DFT results

When Sr2RuHfO6 (P4/mmm) is calculated with revPBE, the mean density of states in a window of roughly ±0.2 eV centred on E_F is 0.485 states/eV per atom and the maximum atom-resolved spin moment is 0.000 μB.
We ran optB88-vdW on TiSi2O6 (C222) (-0.75% biaxial strain in the (100) plane) and found that its calculated energy band gap is 4.16 eV.
We ran MACE-MPA-0 (machine-learned potential) on La2HfN2S2 (P-6m2) and found that its E_form is -1.45 eV per atom.
When B2Al3P4As (R3m) is calculated with r2SCAN, the E_form is -0.29 eV per atom.
We ran HSE06@PBE on BaPbZr2O6 (Pmm2) (-2% biaxial strain in the (001) plane) and found that its calculated energy band gap is 4.95 eV.
We ran GW (G₀W₀@PBE) on berndtite (tin(IV) sulfide) (P-3m1) (-3.6% biaxial strain in the (0001) plane) and found that its calculated energy band gap is 2.13 eV. Measurements on unstrained SnS2 (P-3m1) find a band gap of 2.17 eV.
When ZnGeO3 (zinc metagermanate) (C2/c) is calculated with HSE06, the calculated energy band gap is 3.89 eV.
We ran PBE+D3(BJ) on VSn2S3Se3 (P3m1) (-1% biaxial strain in the (0001) plane) and found that its out-of-plane strain ε_⊥ for the (0001) orientation is 0.927 %.